Task: estimate the HSE06 result for a C(Ti) center in tetragonal perovskite BaTiO3 (remark: the perfect host is probably unstable at 0 K; this charge state isn't settled).
Answer: nearest-neighbor C-O distance (charge state +4) 1.28 Å, displacement of C from the lattice site in charge state +4 1.01 Å, nearest-neighbor C-O distance (charge state +3) 1.29 Å, displacement of C from the lattice site in charge state +3 0.97 Å, nearest-neighbor C-O distance (charge state 0) 1.27 Å and displacement of C from the lattice site in charge state 0 0.92 Å

Task: estimate the DD-RSH-CAM result for a C(O) center in MgAl2O4 spinel (remark: this charge state isn't settled).
Answer: nearest-neighbor C-O distance (charge state +4) 1.27 Å, displacement of C from the lattice site in charge state +4 1.56 Å, nearest-neighbor C-O distance (charge state +3) 1.40 Å, displacement of C from the lattice site in charge state +3 1.34 Å, nearest-neighbor C-Mg distance (charge state +1) 2.17 Å and displacement of C from the lattice site in charge state +1 0.24 Å

Task: estimate the DD-RSH-CAM result for a C(i) center in alpha-TeO2 (remark: this charge state isn't settled).
Answer: nearest-neighbor C-O distance (charge state +4) 1.23 Å, nearest-neighbor C-O distance (charge state +2) 1.25 Å, nearest-neighbor C-O distance (charge state 0) 1.18 Å, nearest-neighbor C-O distance (charge state -1) 1.26 Å and nearest-neighbor C-O distance (charge state -2) 1.34 Å

Task: estimate the r2SCAN result for a C(i) center in MgO in Fm-3m, #225 (remark: this charge state isn't settled).
Answer: nearest-neighbor C-O distance (charge state +3) 1.39 Å and nearest-neighbor C-O distance (charge state 0) 1.30 Å

Task: estimate the HSE06 result for a C(O) center in baddeleyite (ZrO2) (on the 4e site with 3 Zr + 1 O neighbours at a mean 2.21 Å) (remark: this charge state isn't settled).
Answer: nearest-neighbor C-O distance (charge state +1) 1.42 Å, displacement of C from the lattice site in charge state +1 1.01 Å, nearest-neighbor C-Zr distance (charge state -1) 2.10 Å, displacement of C from the lattice site in charge state -1 0.29 Å, nearest-neighbor C-Zr distance (charge state -2) 2.01 Å and displacement of C from the lattice site in charge state -2 0.31 Å

Q: What does r2SCAN give for C on O's site in cubic Sc2O3 in Ia-3 (remark: this charge state isn't settled)?
A: The nearest-neighbor C-O distance (charge state +4) is 1.31 Å, the displacement of C from the lattice site in charge state +4 is 2.04 Å, the nearest-neighbor C-O distance (charge state +3) is 1.41 Å, the displacement of C from the lattice site in charge state +3 is 1.96 Å, the nearest-neighbor C-O distance (charge state +2) is 1.34 Å and the displacement of C from the lattice site in charge state +2 is 0.94 Å.

Task: estimate the r2SCAN result for C on Ti's site in anatase TiO2 in I41/amd (remark: this charge state isn't settled).
Answer: nearest-neighbor C-O distance (charge state +4) 1.27 Å, displacement of C from the lattice site in charge state +4 1.19 Å, nearest-neighbor C-O distance (charge state +3) 1.27 Å, displacement of C from the lattice site in charge state +3 1.15 Å, nearest-neighbor C-O distance (charge state 0) 1.27 Å and displacement of C from the lattice site in charge state 0 1.16 Å

Task: estimate the DD-RSH-CAM result for a C(Sr) center in cubic SrTiO3.
Answer: nearest-neighbor C-O distance (charge state +2) 1.26 Å, displacement of C from the lattice site in charge state +2 1.72 Å, nearest-neighbor C-O distance (charge state 0) 1.33 Å and displacement of C from the lattice site in charge state 0 1.21 Å

Q: What does r2SCAN give for a C(i) center in YAG (Y3Al5O12) in Ia-3d, #230 (remark: this charge state isn't settled)?
A: The nearest-neighbor C-O distance (charge state 0) is 1.31 Å.

Task: estimate the r2SCAN result for a C(O) center in tetragonal PbTiO3 in P4mm, #99 (on the 2c site with 2 Ti neighbours at a mean 1.97 Å).
Answer: nearest-neighbor C-O distance (charge state +4) 1.29 Å, displacement of C from the lattice site in charge state +4 0.91 Å, nearest-neighbor C-Ti distance (charge state -2) 1.96 Å and displacement of C from the lattice site in charge state -2 0.13 Å

Task: estimate the DD-RSH-CAM result for interstitial C in B-Ta2O5 in C2/c.
Answer: nearest-neighbor C-O distance (charge state +4) 1.26 Å, nearest-neighbor C-O distance (charge state 0) 1.22 Å, nearest-neighbor C-O distance (charge state -1) 1.22 Å and nearest-neighbor C-O distance (charge state -2) 1.47 Å

Q: What does HSE06 give for C on Y's site in rhombohedral YOF in R-3m?
A: The nearest-neighbor C-O distance (charge state +1) is 1.27 Å, the displacement of C from the lattice site in charge state +1 is 1.27 Å, the nearest-neighbor C-O distance (charge state -1) is 1.32 Å, the displacement of C from the lattice site in charge state -1 is 1.53 Å, the nearest-neighbor C-O distance (charge state -3) is 1.27 Å and the displacement of C from the lattice site in charge state -3 is 1.95 Å.